WC run on MgTiRh4Zn2 (space group P4/mmm), Cd substituting for Zn (site 1 of 2), 1 in 8 finished: N(E) within ~0.4 eV of E_F = 0.443 states/eV per atom
PET-OMat-S (machine-learned potential) run on V3W3Cr2 (space group Immm) (remark: without LO-TO splitting) finished: highest optical phonon frequency at Γ = 304 cm-1